Q: What does DFT (r2SCAN) give for substitutional Ru in rhodium metal (Fm-3m) (remark: not checked against measurements)?
A: The solution energy of Ru relative to bulk Ru is 0.04 eV.

Task: estimate the LC-ωPBE-D3(BJ)/SMD//B3LYP-D4 result for Zr-O bond scission in Zr(OH)3-OSi(OH)3 (Zr silicate cluster model) by H2O2 in water without O-O bond cleavage (3 further explicit waters, etchant at 1 mol/L, a path on which the metal first binds the new group) (remark: this method missed its lab check; includes the metal's uptake of water; the metal may hold too few waters; forms with a further bridge, which can be much lower, were left out).
Answer: Gibbs free energy of the third intermediate (bond intact, new non-water ligand on the metal) relative to the separated reactants at 25 °C -8.8 kJ/mol, free energy of the Zr–O bond-breaking transition state TS4 relative to the isolated reactants at 25 °C 6.4 kJ/mol and Gibbs free energy of the product complex relative to the separated reactants at 25 °C -2.5 kJ/mol

Task: estimate the RPBE//r²SCAN+rVV10 result for the reaction Ge2H6(g) → Ge2H5* + H* (dissociative adsorption) at two neighbouring rebonded atoms at a step's foot (bare Si and bare Si) on clean Si(001)-(2×1) with rebonded SB steps (4.73 nm² cell) (remark: not checked against measurements; other bonds change too; the steps were kept buckled, though a level form with spins is lower in some methods).
Answer: adsorption energy before reaction, E(adsorbed) − E(separated) -0.05 eV

Q: What does hybrid DFT (HSE06) give for Ti replacing C in 3C-silicon carbide (F-43m) (remark: less sure for a partly filled d or f shell; a charge may not be stable; this method missed its lab check)?
A: The transition level ε(3+/2+) measured from the VBM is 0.09 eV and the transition level ε(3+/2+) measured down from the CBM is 2.14 eV.

Task: estimate the PBEsol on r²SCAN+rVV10 geometries result for a freestanding HfO2 membrane with (001) faces and 6 cation layers, derived from the monoclinic P21/c polymorph (with 3 H2O taken up on each face per 26 Å² cell) (remark: the same calculation in r2SCAN+rVV10 missed its lab check).
Answer: surface formation energy (mean of both faces, relative to the crystal and free H2O at 0 K) -0.59 J/m² and reaction energy per H2O taken up by the bare film (negative if exothermic) -1.256 eV

Task: estimate the r²SCAN+rVV10 result for the reaction MoF6 → MoF5* + F* at a full inhibitor layer of (dimethylamino)trimethylsilane (bound by SiMe3(NMe2) + H* → SiC3H9* + C2H7N; 2.7 per nm²) on a-Al2O3 slab with 7.2 surface OH per nm² (1.11 nm² cell) (remark: one patch of a glass that a learned potential made; the slab has a lower form).
Answer: transition-state Mo–O distance (reacting atoms) 1.86 angstrom, transition-state F–Al distance (reacting atoms) 1.77 angstrom, transition-state Mo–F distance (reacting atoms) 3.04 angstrom and transition-state O–Al distance (reacting atoms) 2.04 angstrom

Task: estimate the B2GP-PLYP-D3(BJ)//ωB97X-D3(BJ) result for the ionizing electron collision with gas-phase CF3OCF=CF2 that yields the CF3OCFCF cation, a neutral F atom and 2 free electrons (parent molecule: perfluoro(methyl vinyl ether)) (remark: this method's mean absolute error is over its lab check's limit; a ground state's spin is unsure).
Answer: thermodynamic threshold energy at 0 K 14.86 eV

Q: What does HSE06 on r²SCAN+rVV10 geometries give for an unsupported 8-cation-layer ZrO2 (110) slab cleaved from the tetragonal P42/nmc phase (indexed on a 3.6 × 3.6 × 5.2 Å cell, with 2 × (O replaced by 2 F) on each face per 26 Å² cell) (remark: not checked against measurements; it may have no barrier to the lower form; only metastable)?
A: The surface formation energy (mean of both faces, relative to the crystal and free HF and H2O at 0 K) is -1.38 J/m², the formation energy relative to bulk monoclinic P21/c and gas-phase HF and H2O at 0 K is -189.0 meV per cation, the reaction energy relative to the bare film per O replaced by 2 F, consuming HF and releasing H2O (negative if favorable) is -2.534 eV, the magnitude of the vacuum-level step across the film is 0.01 eV and the change in ionization potential relative to the bare film (from the bulk VBM, averaged over both surfaces) is 0.09 eV.